Formula	Symmetry	System	Method	Remark	Result
Tl2GeSe3	P-1	Ge vacancy, in the growth that favours it most	r²SCAN+rVV10 with HSE06 band edges	further charges may be stable	formation energy with Fermi level at valence band top (charge +2) 0.71 eV; formation energy with Fermi level at valence band top (charge +1) 0.86 eV; formation energy with Fermi level at valence band top (charge 0) 0.97 eV; formation energy with Fermi level at valence band top (charge -1) 2.15 eV; formation energy with Fermi level at valence band top (charge -2) 2.67 eV; formation energy with Fermi level at valence band top (charge -4) 4.90 eV
zinc-blende GaAs	-	O substitutional on As paired with a Zn substitutional on Ga	r2SCAN	the host may rearrange around O_As–Zn_Ga(-2); at or just beyond a band edge in HSE06	transition level above valence band (0/-2) 1.13 eV
rhombohedral BaTiO3	R3m	(11-20) surface, ending in half a plane of O over BaTiO, from the bulk band edges	r2SCAN	-	ionization energy 6.23 eV
K3B6O10Br	R3m	native Br interstitial	r²SCAN with HSE06 band edges	-	transition level above valence band (+1/0) 2.02 eV; transition level below conduction band (+1/0) 4.63 eV; transition level above valence band (0/-1) 2.96 eV; transition level below conduction band (0/-1) 3.69 eV
LiNO3(10-11) slab	R-3c	terminated by half a plane of LiO2 over NO	r2SCAN	-	surface energy 0.41 J/m2
BaMoO3(SeO3)	P2_1/c	(011)-oriented surface, terminated by O over half a plane of O and O	r2SCAN	-	surface energy 0.48 J/m2
MgGeP2	I-42d	Mg antisite on the Ge site, in the growth that favours it most	r²SCAN with HSE06 band edges	further charges may be stable	formation energy with Fermi level at valence band top (charge -1) 3.12 eV; formation energy with Fermi level at valence band top (charge -2) 3.86 eV
LaPd4Pt2(101) slab	I4/mmm	terminated by half a plane of La over Pt	r2SCAN	-	work function 3.72 eV
Ba2LaInSe4(111) slab	P2/m	terminated by Se over Ba2LaInSe2, from the bulk band edges	r²SCAN+rVV10	-	ionization energy 3.31 eV
Th2S5	Pbcn	-	r²SCAN with HSE06 band edges	-	p type limit above valence band -0.01 eV; n type limit below conduction band 1.06 eV
NbO2	P2_1/c	F substitutional on O, site 4e at 0.4 0.2 0.61	DD-RSH-CAM	further charges may be stable	transition level above valence band (+1/0) 1.12 eV; transition level below conduction band (+1/0) 0.01 eV
Cu2ZnSnSe4	I-42m	F on Se's site	r²SCAN with HSE06 band edges	further charges may be stable	transition level above valence band (+1/-1) 0.54 eV; transition level below conduction band (+1/-1) 0.07 eV
orthorhombic perovskite ScAlO3	-	Eu substitutional on Sc	r²SCAN with HSE06 band edges	-	unpaired electrons (charge +1) 5; unpaired electrons (charge 0) 6; unpaired electrons (charge -1) 7
Cu2CdSnSe2S2	Fmm2	F substitutional on Se	r²SCAN with HSE06 band edges	further charges may be stable	transition level above valence band (+1/-1) 0.69 eV; transition level below conduction band (+1/-1) 0.17 eV
cubic La2O3	-	Pr substitutional on La, site 24d at 0.28 0 0.25, in the growth that favours it most	r²SCAN with HSE06 band edges	further charges may be stable	formation energy with Fermi level at valence band top (charge 0) -0.01 eV; formation energy with Fermi level at valence band top (charge -1) 4.63 eV
Hf5Al3N	P6_3/mcm	neutral Al vacancy, Al-rich	r2SCAN	-	defect formation energy 2.83 eV